| compound | symmetry | system | theory | result |
|---|---|---|---|---|
| Mo2SeS3 | - | sheet | PBEsol | energy of formation -0.91 eV per atom |
| MnNiAl2(110) | P4/mmm | film thickness 5.9 Å | PBEsol | density of states within about 0.2 eV of the Fermi level 0.803 states/eV per atom; spin polarisation near the Fermi level -19.10 %; largest spin moment on one atom 3.107 μB |
| HfZrSi2O8 | I-4m2 | - | PBE | volume 11.1 Å³ per atom |
| Zn2ScInAl2O8 | C2/m | - | PBEsol | mean electron mass 0.30 electron masses |